First-principles data

Within HSE06 on r²SCAN+rVV10 geometries, monoclinic (P21/c) Hf0.5Zr0.5O2 with La on 18.8% of the cation sites and compensating vacancies on 4.69% of the O sites (stress-free, one quasi-random Hf13Zr13La6O61 cell) (remark: not checked against measurements; the polar phase is strongly distorted) is found to have an energy referenced to the polar Pca21 structure of -0.4 meV per formula unit.

Within scalar-relativistic PBE0, a neutral Rb atom interacting with a neutral La atom in vacuum (lowest electronic state found, head-on collision, by centre-of-mass energy) (remark: not checked against measurements) is found to have a r<sub>min</sub> at 1 eV of 2.544 Å, a r<sub>min</sub> at 3 eV of 2.280 Å, a r<sub>min</sub> at 10 eV of 1.949 Å, a r<sub>min</sub> at 30 eV of 1.618 Å, a r<sub>min</sub> at 100 eV of 1.269 Å and a r<sub>min</sub> at 300 eV of 0.966 Å.

Within CCSD(T)//ωB97X-D3(BJ), the gas-phase dissociative electron attachment e⁻ + ZrCl2(NMe2) → ZrCl(NMe2)⁻ + Cl (remark: not checked against measurements) is found to have a thermodynamic threshold energy at 0 K of 4.49 eV.

HfO<sub>2</sub> in the tetragonal P42/nmc structure with La replacing 6.25% of the cations, charge-balanced by vacancies on 1.56% of the O sites (clamped to the polar phase's (111) plane at -3% biaxial strain, in its own lowest orientation, one quasi-random Hf30La2O63 cell) was studied in r²SCAN+rVV10 (remark: the tetragonal cell is distorted, and is tetragonal only on average), where its volume per cation site equals 33.19 Å³ and its average biaxial film stress σ<sub>f</sub> (compressive negative) equals -5.0 GPa.

Within rev-vdW-DF2, CH3CHCH adsorbed on Si-terminated PtSi(011) (axes b < a < c) (remark: this method missed its lab check) is found to have a reaction energy of formation from gaseous CH<sub>4</sub> and gaseous H<sub>2</sub> of 2.00 eV.

the gas-phase dissociative electron attachment e⁻ + Rh(OMe)3 → Rh(OMe)2⁻ (rearranged) + OCH3 was studied in PBE0-D3(BJ)//ωB97X-D3(BJ) (remark: not checked against measurements), where its thermodynamic threshold energy at 0 K equals 0.45 eV.

MeSH adsorbed on bare Ru(0001) (coverage 0.99 per nm², reacted: split into CH3S (on Ru) and H (on Ru), 1 S-H bond opened) was studied in r²SCAN+rVV10 (remark: this method missed its lab check; other products may be lower), where its reaction energy for chemisorption from the gas, with reaction at the surface (negative = exothermic) equals -3.22 eV.

Within RPBE//r²SCAN+rVV10, the reaction N-H* + MgCp2 → N-Mg(C5H5)* + CpH (first ligand exchange) on β-Si<sub>3</sub>N<sub>4</sub>(0001) bearing 6.0 NH<sub>2</sub> groups and 6.0 NH groups per nm² (1.50 nm² cell) (remark: r2SCAN+rVV10 missed its lab check on barriers; a higher saddle may lie on the way; includes a rearrangement after desorption) is found to have a max(E<sub>j</sub> − E<sub>i</sub>) over all states i and later states j of the reaction path, including the desorbed state of 1.93 eV.

A nitrogen-site vacancy adjacent to nitrogen-site arsenic in gallium(III) nitride (GaN) (charge -1, atom: Ga with 2 N at 1.99 Å, 1 As at 2.33 Å and 1 Ga at 2.46 Å, 1.7 Å from the defect) was studied in HSE06 ΔSCF on r²SCAN geometries (remark: such values missed their lab check, which had only other elements), where its change in gallium 2p binding energy from its perfect-crystal value equals -0.95 eV.

The reaction O-H* + HfI4 → O-HfI3* + HI (first ligand exchange) on hydroxylated α-Al<sub>2</sub>O<sub>3</sub> substrate, (0001) face, bridging OH site density 15.3 nm⁻² (1.37 nm² cell) was studied in r²SCAN+rVV10 (remark: this method missed its lab check on barriers; a lower path may exist; a more strongly bound state lies off this path), where its ΔE‡ (from the adsorbed state) equals 1.13 eV.

Within ωB97M-V/C-PCM//B3LYP-D4, H<sub>2</sub>PO<sub>4</sub>⁻-promoted Si–O bond hydrolysis of the SiO<sub>2</sub> cluster model Si(OSiH<sub>3</sub>)F<sub>2</sub>-OSiH<sub>3</sub> in water (3 further explicit waters, etchant at 1 mol/L, associative path) (remark: this method missed its lab check; the change with temperature is unreliable) is found to have a base-10 logarithm of the per-bond Eyring rate in s⁻¹ at 80 °C and an etchant concentration of 1 mol L⁻¹ of 5.6 and a base-10 logarithm of the per-bond Eyring rate in s⁻¹ at 160 °C and an etchant concentration of 1 mol L⁻¹ of 5.1.

Interstitial O paired with F sitting off-centre in the Al vacancy in aluminum (Al) (Fm-3m, #225) (108-site supercell, 2.67 Å apart, sharing no host neighbours, F beside 3 Al, O beside 3 Al) was studied in r2SCAN, where its excess relaxation volume of the pair over the two separated defects combined equals -1.3 Å³, its largest displacement among the host lattice atoms equals 0.17 Å, its Bader charge on F equals -1.04 e, its minimum F-Al distance equals 1.94 Å, its off-center displacement of F equals 1.57 Å and its Bader charge on O equals -1.75 e.

Hydrogen at an interstitial site adjacent to oxygen-site fluorine in monoclinic hafnia (P2<sub>1</sub>/c, #14) (charge -1, spin 1/2, on the O site with 3 Hf at a mean 2.08 Å, about C1 symmetry, nucleus: O with 4 Hf at 2.12 to 2.28 Å, 2.12 Å from the atom with the most spin) was studied in HSE06 (remark: this charge is never the stable one), where its spin-up minus spin-down p occupation in the atom's PAW sphere equals 0.017 electrons.

An In atom (bonded to 5 O; to 6 O without the defect; 2.23 Å from the defect) at an O vacancy (charge +2; the missing O was bonded to 1 In and 3 Zn; nearest metals Zn at 2.1 Å, In at 2.2 Å, Zn at 2.7 Å, Zn at 2.8 Å and Ga at 3.3 Å) in low-density amorphous InGaZnO<sub>4</sub> (5.53 g/cm³) was studied in r2SCAN (remark: not checked against measurements; a learned potential made the glass; without the cell's charged background, about 0.2 eV higher per unit of positive charge; with the core hole its sign may differ), where its initial-state chemical shift of the In 1s binding energy from its mean in the defect-free film equals 0.95 eV and its defect-induced initial-state shift in the In 1s binding energy of the same atom equals 0.64 eV.

A neutral N atom on Si's site in H-terminated 4H-SiC(0001) (0.98 nm² cell) was studied in r²SCAN+rVV10 (remark: this method missed its lab check; the dopant has lost some of that site's bonds), where its segregation energy from the fifth atomic layer to the top atomic layer, with that site's H gone to the gas as ½ H2 (negative if favourable) equals -1.85 eV.

Within PBEsol ΔSCF on HSE06 geometries, an O atom (bonded to 2 Si at 1.70 to 1.71 Å and 1 Zr at 2.36 Å; 1.4 Å into the amorphous SiO2 from the interface) in a stack of amorphous Hf<sub>0.5</sub>Zr<sub>0.5</sub>O<sub>2</sub> on an amorphous SiO<sub>2</sub> substrate (remark: atoms' shifts narrowly missed their lab check; one small model of the interface; includes this model's interface dipole) is found to have a ΔBE(O 1s) vs. the amorphous Hf<sub>0.5</sub>Zr<sub>0.5</sub>O<sub>2</sub> interior mean of 2.18 eV, an initial-state shift ΔE<sub>B</sub> of the O 1s level relative to its mean in the interior of the amorphous Hf<sub>0.5</sub>Zr<sub>0.5</sub>O<sub>2</sub> of 1.12 eV and a final-state contribution to the O 1s core-level shift relative to the mean line inside the amorphous Hf<sub>0.5</sub>Zr<sub>0.5</sub>O<sub>2</sub> of 1.06 eV.

Within r²SCAN+rVV10, polar orthorhombic (Pca21) Hf<sub>0.5</sub>Zr<sub>0.5</sub>O<sub>2</sub> with Ba on 9.38% of the cation sites and compensating vacancies on 4.69% of the O sites (stress-free, one quasi-random Zr15Hf14Ba3O61 cell) (remark: a more distorted form of the stress-free polar phase is lower) is found to have a mass density of 7.845 g/cm³ and an effective phonon frequency of the polar modes of 272 cm⁻¹.

Within a collision-limit estimate on ωB97M(2)//PBE0-D3(BJ), the gas-phase reaction AuMe(PEt3) → AuMe + PEt3 (remark: not checked against measurements) is found to have an upper-bound log10 k(p→∞) at 200 °C, with k in s⁻¹ of -5.1, an upper-bound log10 k(p→∞) at 300 °C, with k in s⁻¹ of -1.1 and an upper-bound log10 k(p→∞) at 400 °C, with k in s⁻¹ of 1.8.

Within LDA, polar orthorhombic (Pca21) Hf0.5Zr0.5O2 ((101) film at +1% biaxial strain, one quasi-random Hf16Zr16O64 cell, single domain, axis 1 the long one and 3 along the polarization as counted from fluorite) (remark: not checked against measurements) is found to have a stress-form piezoelectric constant (e33) of -1.53 C m⁻², a stress-form piezoelectric constant (e31) of -1.39 C m⁻², a stress-form piezoelectric constant (e32) of -1.44 C m⁻², a stress-form piezoelectric constant (e15) of -0.18 C m⁻² and a stress-form piezoelectric constant (e24) of 0.78 C m⁻².

Within r2SCAN, polar orthorhombic (Pca21) Hf0.5Zr0.5O2 with Te on 3.12% of the cation sites (stress-free, one quasi-random Zr16Hf15TeO64 cell, uniform polarization reversal through the tetragonal structure) (remark: not checked against measurements) is found to have a ferroelectric switching barrier of 66.9 meV per formula unit, an energy of the polarization-reversed state with respect to the starting state, for a fixed dopant arrangement of 0.6 meV per formula unit and a half the switched polarization along c of 49.9 μC/cm².

Within r2SCAN, the Al adatom on Al/Nb-terminated D022 Al3Nb(112) (ideal cut) (remark: not checked against measurements; uses lower magnetic states in which it wasn't relaxed) is found to have a harmonic TST attempt frequency for the hop across [11-1] of 3.7 THz and a magnitude of the imaginary mode frequency at the saddle point for the hop across [11-1] of 2.5 THz.

Within HSE06-D3(BJ)//r²SCAN+rVV10 with a ωB97M-V cluster correction, the reaction SiCl2(g) → SiCl2* (addition to dangling bonds; the Si atom bridges the two sites) at the two atoms of one dimer (bare Si and bare Si) on otherwise H-covered Si(001)-2×1 (2.36 nm² cell) (remark: not checked against measurements; one of the step's bonds has already formed) is found to have a pre-reaction adsorption energy, negative when bound of -2.09 eV.

Within r²SCAN with HSE06 band edges, chromium at an interstitial site in cubic STO (remark: a lower state may be missing; a further charge may be stable) is found to have a highest stable charge q of 6 e and a lowest charge state that is stable of 1 e.

Nickel on the aluminum site in CsCl-type nickel monoaluminide was studied in r2SCAN (remark: not checked against measurements), where its principal value of the isotropic elastic dipole tensor, P (positive = expansive) equals -3.4 eV.

gaseous MoOF2⁻ (anion of: difluorooxomolybdenum) was studied in ωB97M-V//ωB97X-D3(BJ), where its lowest-energy spin multiplicity equals 2.

Within transition-state theory on rev-vdW-DF2//r²SCAN+rVV10, the reaction Hf(NEtMe)4 → C12H31HfN4* + H* (by C-H scission; Hf(NEtMe)4 = tetrakis(ethylmethylamido)hafnium) at a full inhibitor layer of butanethiol (bound by BuSH → C4H9S* + ½ H2; 6.1 per nm²) on bare Cu(111) (1.48 nm² cell, gas at 10 Pa) (remark: not checked against measurements; a surface atom is drawn up, over an unknown barrier; from a constrained structure, not a true saddle; with estimated vibrations) is found to have an Arrhenius activation energy at 250 °C, relative to the adsorbed state of 3.24 eV, a decadic logarithm of the rate coefficient in s⁻¹ for reaction out of the adsorbed state at 250 °C of -18.8 and a log10 of the reactive sticking coefficient at 250 °C of -35.3.

Within CCSD(T)//ωB97X-D3(BJ), the gas-phase electron-impact dissociative ionization e + SiF<sub>2</sub>Cl → SiF<sub>2</sub>⁺ + Cl + 2e (remark: not checked against measurements) is found to have a thermodynamic threshold energy at 0 K of 13.35 eV.

atomic H adsorbed on hydroxylated wurtzite ZnO(0001), with 5.6 bridging OH per nm² (coverage 0.92 per nm²) was studied in RPBE-D3//r²SCAN+rVV10 (remark: not checked against measurements; a self-trapped state could be lower; the gap nearly closes, so it's sensitive to the cell and method; the slab has an unscreened polarization field; a bond of the surface opens), where its adsorption energy E<sub>ads</sub> (negative = exothermic) equals -2.79 eV and its adsorption energy E<sub>ads</sub>, with ½ E(H<sub>2</sub>) as the adsorbate reference equals -0.51 eV.

Within ωB97X-D3(BJ), gaseous CoCp(CO)⁺ (quartet, cation of: carbonyl(cyclopentadienyl)cobalt) (remark: a ground state's spin is unsure) is found to have a Hirshfeld charge q(Co) of 0.45 e, a cyclopentadienyl Hirshfeld charge q(Cp) of 0.29 e, a Hirshfeld fragment charge of CO of 0.26 e, a Hirshfeld spin population on the Co atom of 2.50, a Hirshfeld spin population on the Cp ligand of 0.45 and a carbonyl ligand Hirshfeld spin population of 0.05.

3C-SiC (space group F-43m) with 0.926% of the C atoms replaced by Ge (4.5×10²⁰ cm⁻³) (periodic array of neutral dopants, at the undoped r2SCAN lattice, no spin-orbit coupling) was studied in LAK on r²SCAN geometries (remark: not checked against measurements; the valence band edge is ill-defined), where its doping shift ΔE<sub>v</sub> of the lowest-energy component of the split VB edge equals -0.112 eV, its spectral weight carried by the lowest component of the split valence band maximum equals 66 %, its valence band edge shift due to doping (second split component from the bottom) equals 0.336 eV and its spectral weight carried by the second-lowest component of the split valence band maximum equals 31 %.

A Ga atom (bonded to 4 O; 3.92 Å from the defect) at an O vacancy holding one H (charge +1; as H on metal; the missing O was bonded to 3 Ga; nearest metals Ga at 2.0 Å, Ga at 2.2 Å, Ga at 2.7 Å, Ga at 3.0 Å and Ga at 3.3 Å) in amorphous In-Ga oxide (In:Ga = 1:5) was studied in r2SCAN (remark: such values missed their lab check; a learned potential made the glass; includes a lasting rearrangement of the glass), where its ⁷¹Ga quadrupolar coupling constant C_Q equals 18.8 MHz and its quadrupolar asymmetry parameter η<sub>Q</sub> equals 0.50.

A C atom (in C3H6O2; bonded to 2 H and 2 C) of reacted EtCOOH (turned into C4H9O2 (with CH3 from the slab, on Si)) on a-SiO<sub>2</sub> with CH<sub>3</sub> bonded to surface Si at 4.1 groups/nm² (coverage 0.69 per nm²) was studied in PBEsol ΔSCF on r²SCAN+rVV10 geometries (remark: not checked against measurements; one small patch, and a learned potential made the glass; other products may be lower), where its core-level C 1s binding-energy shift (relative to C bonded to 2 H and 2 C in gaseous EtCOOH) equals -1.49 eV.